Simulation summary

## α-cristobalite SiO2(101) slab bearing 4.9 single silanols (≡Si-OH) per square nanometer of surface, band of the O-H stretch of hydrogen-bonded OH bonded to Si (the lower in wavenumber of 2 such; one mode per cell) at the reacting site after the step Hf-O-H* + GaMe3 → Hf-O-GaMe2* + CH4 (earlier: HfCl4 binds at O-H and loses Cl as HCl, then H2O replaces the grafted group's Cl with OH, releasing HCl (three times)), 1.6 nm² cell
DFT (PBEsol) results
remark: not checked against measurements; the product may have lower forms
infrared intensity (per cell, field normal to the surface): 460 km/mol

## bixbyite diindium trioxide (Ia-3), Mo_In–F_i pair, in its lowest form at each charge
r2SCAN meta-GGA results
remark: one charge would lose its carrier to a band; not checked against measurements
transition level above valence band (+1/0): 1.97 eV
pressure coefficient of the transition level's height above the valence band (+1/0): -1 meV/GPa
pressure coefficient of the transition level's depth below the conduction band (+1/0): 35 meV/GPa